When the As_Se defect in Cu2HfS2Se (P-1) (1 in 4) is calculated with LDA (remark: doubtful: it includes the strain energy of another functional's geometry), the substitution energy is 1.2 eV.
When the F_Cl defect in Sb4O5Cl2 (P21/c) (1 in 8) is calculated with r²SCAN+rVV10 (remark: doubtful: it includes the strain energy of another functional's geometry), the substitution energy is -1.5 eV.
We ran PET-MAD-S 1.6 (machine-learned potential) on C substituting for N in Y2InN (R-3m) (1 in 7) and found that its substitution energy is 2.5 eV.
We ran rVV10 on the Ti_Sb defect (site 3 of 3) in SbTe (P-3m1) (1 in 18) (remark: doubtful) and found that its substitution energy is 1.1 eV.
We ran PBEsol on the Au_Ta defect in double perovskite Sr2AlTaO6 (Fm-3m) (1 in 4) and found that its substitution energy is 11.6 eV.
We ran PBEsol on the Sb_Ru defect in B2 VRu (Pm-3m) (1 in 16) and found that its substitution energy is 1.4 eV.
When As substituting for S in CdHg3STe3 (Amm2) (1 in 4) is calculated with SOGGA11, the substitution energy is 1.4 eV.
We ran r2SCAN on the B_Ge defect in kesterite-type Ag2ZnGeSe4 (1 in 5) and found that its substitution energy is 1.2 eV.
When the Br_Si defect in Si-I (1 in 54) is calculated with AM05 (remark: doubtful: it includes the strain energy of another functional's geometry), the substitution energy is 2.4 eV.
When S substituting for O (site 1 of 2) in BaRh4O8 (R-3m) (1 in 16) is calculated with r²SCAN+rVV10, the substitution energy is 0.7 eV.
When the Pb_Zr defect in 1T-ZrTe2 (1 in 9) is calculated with rVV10, the substitution energy is 2.7 eV.
We ran PBEsol on the Sr_Ba defect in Ba2MgAu6Al (R-3m) (1 in 6) and found that its substitution energy is 0.2 eV.
When the Sn_Ga defect (site 1 of 2) in BaGa2O4 (Cc) (1 in 8) is calculated with SevenNet-0 (machine-learned potential), the substitution energy is 1.4 eV.
When the Au_Pd defect (4-fold site) in Pd7BiAs2 (Fmmm) (1 in 21) is calculated with PET-OMAD-S (machine-learned potential) (remark: doubtful), the substitution energy is 1.1 eV.
When the As_In defect in L12 Pt3In (1 in 8) is calculated with PBEsol, the substitution energy is 1.1 eV.
When Pt substituting for Au (next to 10 Ag and 2 Au) in Au3Ag7 (P-1) (1 in 9) is calculated with PET-OMat-S (machine-learned potential), the substitution energy is 0.1 eV.
When the I_Se defect (site 2 of 2) in ordered PbSe0.5Te0.5 (P2/m) (1 in 6) is calculated with HSE06, the substitution energy is 0.6 eV.
When the Cl_Te defect in stannite-type Cu2HgSnTe4 (1 in 16) is calculated with PBEsol, the substitution energy is -0.3 eV.
When Au substituting for Pd (next to 1 In, 6 Pd and 7 Ti) in Ti2Pd3In (P-3m1) (1 in 18) is calculated with r²SCAN+rVV10, the substitution energy is 0.3 eV.
We ran r2SCAN on Zr substituting for W in WPt2 (Immm) (1 in 9) and found that its substitution energy is -2.2 eV.
We ran r2SCAN on Pb substituting for Ga in Cu2Ga2SeTe3 (C2) (1 in 8) and found that its substitution energy is 1.2 eV.
We ran HSE06 on Ti substituting for V (site 3 of 3) in HfV3Al2C2 (P3m1) (1 in 12) and found that its substitution energy is -0.4 eV.
When the Nb_Ag defect in AgAlS2 (P3m1) (1 in 9) is calculated with PBEsol, the substitution energy is 1.8 eV.
We ran r2SCAN on the Ta_Ti defect in Ti2NbZn3 (P4/mmm) (1 in 8) and found that its substitution energy is 0.4 eV.